First-principles data

CrSiTe3, sheet by DFT-LDA -> E_vac − E_CBM 4.71 eV
Al2PAs in R3m, +2.4% biaxial strain in the (0001) plane by DFT (PBE) -> calculated VBM–CBM gap 1.38 eV
Sn2OS in P-4m2, tetragonal by HSE06@PBE -> calculated minimum direct band gap 1.131 eV
tetragonal ZrO2, +3% biaxial strain parallel to (001), zero out-of-plane strain by GW (G0W0@PBEsol) -> calculated VBM–CBM gap 5.02 eV; vs measured: unstrained ZrO2 (tetragonal, P42/nmc): band gap = 5.8 eV